DFT results

With r2SCAN+rVV10, we obtain for CsAcMnTe3 (P21/m, monoclinic) an average Bader volume of Cs of 40.3 Å^3, an average Bader volume of Mn of 16.7 Å^3, an average Bader volume of Ac of 27.4 Å^3 and an average Bader volume of Te of 52.6 Å^3. With r²SCAN, we obtain for YZnF6 (Fm-3m) a μ_Zn of 0.31 Bohr magnetons and a μ_F of 0.11 Bohr magnetons. Calculations on ordered ScIn1.5Ga1.5 (Pmmm, orthorhombic) with r²SCAN yield an abs. cross section per particle volume (small sphere in water, 400–700 nm) of 12 μm²/μm³ and an abs. cross section per particle volume (small sphere in water, 700–1350 nm) of 3.5 μm²/μm³. Calculations on Y5ScIn6 (Immm, orthorhombic) with r²SCAN yield a V/N of 25.8 Å³ per atom. Calculations on Y4P3 (R-3m, rhombohedral) with r2SCAN+rVV10 yield an Y 4d partial density of states at the Fermi level per eV per Y atom of 0.45 and a P 3p partial density of states at the Fermi level per eV per P atom of 0.037. Calculations on brannerite-type CuV2O6 (C2/m, monoclinic) with r²SCAN yield an energy separation to the next valence band of the same spin of 0.32 eV. Calculations on C30H22N2O2S4 (P-1) with HSE yield a computed bandgap energy of 1.19 eV. Calculations on La6AgIn2 (P-62m) with r²SCAN yield an E_form of -0.36 eV/atom. With HSE, we obtain for KDyGe2O6 (C2/c, monoclinic) (remark: 4f levels left out) a computed minimum direct energy gap of 5.44 eV. Calculations on TlCeVCl6 (P-31c, trigonal) with r2SCAN+U+rVV10 shifted to the HSE06 gap yield a real part of the refractive index at 589 nm with the electric field perpendicular to c of 1.75 and a RI at 589 nm (along c) of 1.72. With r2SCAN+rVV10, we obtain for SnF2 (P-3m1) a shortest Sn–F bond length of 2.08 Å. Calculations on cubic pyrochlore Cd2Re2O7 with r²SCAN yield an abs. cross section per particle volume (small sphere in water, 400–700 nm) of 11 μm²/μm³ and an abs. cross section per particle volume (small sphere in water, 700–1350 nm) of 15 μm²/μm³. Calculations on Sc4Rh3Au (Pmmm, orthorhombic) with r²SCAN yield a stiffness coefficient c11 of 214 GPa, a stiffness coefficient c12 of 103 GPa, a stiffness coefficient c13 of 106 GPa, a stiffness coefficient c22 of 213 GPa, a stiffness coefficient c23 of 98.7 GPa and a stiffness coefficient c33 of 216 GPa. Calculations on CaLaRh2As2 (Imm2, orthorhombic) with r²SCAN yield an interband part of Im ε(ω) at a photon energy of 3 eV of 8.5 and an interband part of Im ε(ω) at a photon energy of 5 eV of 7.4. Calculations on ScCoGa (P-62m) with r²SCAN yield a density of states at the Fermi level of 0.58 per eV per atom. Calculations on Nb3Ga2C (P4132, cubic) with r²SCAN yield an unscreened intraband plasma energy of 2.03 eV, a lowest plasmon energy of 19.30 eV, a solar absorptivity of the opaque material of 44 %, a fraction of daylight transmitted by a 10-nm-thick film of 19 % and a mean imaginary dielectric constant ε₂ due to interband transitions at wavelengths of 800 to 2500 nm of 37.